[PET-MAD-S 1.6 (machine-learned potential)] HfSiO4 in R-3m, +0.75% biaxial strain in the (0001) plane: ΔE vs. the undeformed cell = 1.069 meV atom⁻¹, mean biaxial stress (tension positive) = 0.997 GPa
[DFT-PBE] monoclinic disilver carbonate, +2.4% shear strain between [100] and [010]: ΔE vs. the undeformed cell = 0.147 meV atom⁻¹, shear stress = 0.143 GPa
[DFT-PBE] In3AlO6 in R3, +4.5% shear strain between [11-20] and [0001]: ΔE vs. the undeformed cell = 4.988 meV atom⁻¹, shear stress = 2.961 GPa
[MACE-MPA-0 (machine-learned potential)] BST 50/50 (BaSrTi2O6) in Imm2, No. 44, +1.2% biaxial strain in the (010) plane: ΔE vs. the undeformed cell = 1.787 meV atom⁻¹, mean biaxial stress (tension positive) = 1.748 GPa
[DFT-PBEsol] GST-124 (GeSb2Te4) in R-3m, No. 166, +1.5% biaxial strain in the (10-10) plane: ΔE vs. the undeformed cell = 2.774 meV atom⁻¹, mean biaxial stress (tension positive) = 1.020 GPa
[PW91] CePd2Si2 in I4/mmm, -2.4% biaxial strain in the (001) plane (remark: doubtful: it includes the strain energy of another functional's geometry): ΔE vs. the undeformed cell = 26.13 meV atom⁻¹
[DFT-PBEsol] Ge2 S1 Te1 in R3m, No. 160, +1% biaxial strain in the (10-10) plane: ΔE vs. the undeformed cell = 0.961 meV atom⁻¹, mean biaxial stress (tension positive) = 0.835 GPa
[PET-OMat-S (machine-learned potential)] Ge1 Ni2 Si1 in Pmn21, No. 31, -1% biaxial strain in the (001) plane: ΔE vs. the undeformed cell = 1.725 meV atom⁻¹, mean biaxial stress (tension positive) = -2.180 GPa
[SevenNet-l3i5 (machine-learned potential)] Mo2Ni3P in P63/mmc, -0.75% biaxial strain in the (10-10) plane: ΔE vs. the undeformed cell = 1.866 meV atom⁻¹, mean biaxial stress (tension positive) = -3.302 GPa
[PET-OMat-S (machine-learned potential)] Co1 Cu1 Ge1 Si1 in Pmc21, No. 26, +1.2% uniaxial strain along [010]: ΔE vs. the undeformed cell = 0.549 meV atom⁻¹, axial stress under uniaxial loading (tensile positive) = 1.110 GPa
[DFT-PBEsol] carbon (C), isolated sheet, +4.8% uniaxial strain in its plane, at right angles to a shortest lattice vector: ΔE vs. the undeformed cell = 59.88 meV atom⁻¹, σ2D (uniaxial, tensile positive) = 14.81 N/m
[PET-OMAD-S+D3(BJ) (machine-learned potential)] Ga5P2As2Sb in Cm, +1% biaxial strain in the (001) plane: ΔE vs. the undeformed cell = 1.666 meV atom⁻¹, mean biaxial stress (tension positive) = 1.192 GPa
[DFT-PBE] Al3 Ga2 In3 N8 in P3m1, No. 156, +2.4% uniaxial strain along [11-20], other dimensions held: ΔE vs. the undeformed cell = 5.803 meV atom⁻¹, axial stress under uniaxial loading (tensile positive) = 5.966 GPa
[PBE+rVV10L] Cd2WMoO8 in P2, -2.4% uniaxial strain along [001]: ΔE vs. the undeformed cell = 3.321 meV atom⁻¹, axial stress under uniaxial loading (tensile positive) = -3.311 GPa
[GFN1-xTB (tight binding)] wurtzite boron nitride, +3% biaxial strain in the (0001) plane, other dimensions held: ΔE vs. the undeformed cell = 33.03 meV atom⁻¹, mean biaxial stress (tension positive) = 27.89 GPa
[DFT-PBEsol] tetragonal lanthanum oxide fluoride, -3.6% uniaxial strain along [110]: ΔE vs. the undeformed cell = 12.35 meV atom⁻¹, axial stress under uniaxial loading (tensile positive) = -6.753 GPa
[SevenNet-l3i5 (machine-learned potential)] NaLiTa2O6 in R3, -3% biaxial strain in the (10-10) plane, other dimensions held: ΔE vs. the undeformed cell = 19.05 meV atom⁻¹, mean biaxial stress (tension positive) = -9.334 GPa
[DFT (LDA)] ScPb2NbO6 in Pmm2, +0.8% uniaxial strain along [010]: ΔE vs. the undeformed cell = 0.595 meV atom⁻¹, axial stress under uniaxial loading (tensile positive) = 1.772 GPa
[SevenNet-l3i5+D3(BJ) (machine-learned potential)] Pb2ZrTiO6 in Imm2, +0.75% shear strain between [001] and [010]: ΔE vs. the undeformed cell = 0.055 meV atom⁻¹, shear stress = 0.204 GPa
[DFT-PBE] Cd3 Cu2 P10 in R3m, No. 160, +1% uniaxial strain along [1-100]: ΔE vs. the undeformed cell = 0.720 meV atom⁻¹, axial stress under uniaxial loading (tensile positive) = 1.157 GPa
[Stillinger-Weber (force field)] Cd2 S1 Se1 in I212121, No. 24, +1% biaxial strain in the (001) plane: ΔE vs. the undeformed cell = 1.662 meV atom⁻¹, mean biaxial stress (tension positive) = 1.012 GPa
[PET-OMat-S (machine-learned potential)] TiW3 in C2/m, +1% uniaxial strain along [010]: ΔE vs. the undeformed cell = 1.040 meV atom⁻¹, axial stress under uniaxial loading (tensile positive) = 2.085 GPa
[PET-OMat-S+D3(BJ) (machine-learned potential)] TiSi2O6 in C222, +2% uniaxial strain along [100]: ΔE vs. the undeformed cell = 2.071 meV atom⁻¹, axial stress under uniaxial loading (tensile positive) = 2.124 GPa
[PET-OMat-S (machine-learned potential)] CaFeSi2O6 in C2/c, -2.25% uniaxial strain along [001], other dimensions held: ΔE vs. the undeformed cell = 3.591 meV atom⁻¹, axial stress under uniaxial loading (tensile positive) = -4.399 GPa
[DFT-PBEsol] rock-salt sodium hydride, +1.2% uniaxial strain along [001]: ΔE vs. the undeformed cell = 0.208 meV atom⁻¹, axial stress under uniaxial loading (tensile positive) = 0.488 GPa
[PET-OMat-S (machine-learned potential)] C5 Nb2 Ta3 in C2/m, No. 12, -2.4% biaxial strain in the (010) plane: ΔE vs. the undeformed cell = 25.00 meV atom⁻¹, mean biaxial stress (tension positive) = -15.14 GPa
[MACE-MPA-0 (machine-learned potential)] Hf3 O8 Zr1 in I-42m, No. 121, -2% uniaxial strain along [001]: ΔE vs. the undeformed cell = 3.958 meV atom⁻¹, axial stress under uniaxial loading (tensile positive) = -5.761 GPa
[PBE+D3(BJ)] Ag3 In3 Li2 in Cm, No. 8, -1.5% biaxial strain in the (001) plane: ΔE vs. the undeformed cell = 3.211 meV atom⁻¹, mean biaxial stress (tension positive) = -1.960 GPa
[PBEsol+D3(BJ)] α-quartz silicon(IV) oxide in P3221, No. 154, +2% biaxial strain in the (0001) plane, other dimensions held: ΔE vs. the undeformed cell = 2.627 meV atom⁻¹, mean biaxial stress (tension positive) = 1.642 GPa
[r2SCAN+D3(BJ)-ATM] InGaPSb in R3m, -1.5% biaxial strain in the (0001) plane: ΔE vs. the undeformed cell = 5.031 meV atom⁻¹, mean biaxial stress (tension positive) = -2.011 GPa
[PET-OMAD-S+D3(BJ) (machine-learned potential)] bismuth(III) iodide (BiI3) in P-3, No. 147, +3.6% biaxial strain in the (0001) plane: ΔE vs. the undeformed cell = 7.758 meV atom⁻¹, mean biaxial stress (tension positive) = 0.766 GPa
[CHGNet 0.3.0 (machine-learned potential)] hexagonal lanthanum tribromide, -2.4% biaxial strain in the (0001) plane: ΔE vs. the undeformed cell = 1.972 meV atom⁻¹, mean biaxial stress (tension positive) = -0.435 GPa